Cu2InSb [P-6m2] | PET-OMat-S (machine-learned potential) | lowest optical phonon at the zone centre (negative if imaginary) 107.7 cm⁻¹
CoFeB2 [Amm2] | PBE | lowest optical phonon at the zone centre (negative if imaginary) 206.4 cm⁻¹
Sn2CuAu [P-3m1] | PET-OMAD-S (machine-learned potential) | lowest optical phonon at the zone centre (negative if imaginary) 81.45 cm⁻¹
SnSiO4 [Pc] | PBEsol | lowest optical phonon at the zone centre (negative if imaginary) 71.96 cm⁻¹ | mean electronic relative permittivity 2.689 | long-wavelength refractive index (mean over directions) 1.640
SnWS2Te2 [Imm2] | PET-MAD-S 1.6 (machine-learned potential) | lowest optical phonon at the zone centre (negative if imaginary) 38.84 cm⁻¹
RuWO4 [Cmmm] | PET-MAD-S 1.6 (machine-learned potential) | lowest optical phonon at the zone centre (negative if imaginary) 128.2 cm⁻¹
AlCuAg2 [P3m1] | PET-OMat-S (machine-learned potential) | lowest optical phonon at the zone centre (negative if imaginary) 57.42 cm⁻¹
ZnCdMgO3 [P3m1] | PBE | lowest optical phonon at the zone centre (negative if imaginary) 96.17 cm⁻¹
AlNiMnSi [F-43m] | PBE | lowest optical phonon at the zone centre (negative if imaginary) 236.9 cm⁻¹
Zn5S4Te [I-4m2] | SevenNet-l3i5 (machine-learned potential) | lowest optical phonon at the zone centre (negative if imaginary) 44.48 cm⁻¹
NbTa3C4 [C2/m] | PET-MAD-S 1.6 (machine-learned potential) | lowest optical phonon at the zone centre (negative if imaginary) 40.32 cm⁻¹
In2AlGa3N6 [P31m] | PET-MAD-S 1.6 (machine-learned potential) | lowest optical phonon at the zone centre (negative if imaginary) 123.9 cm⁻¹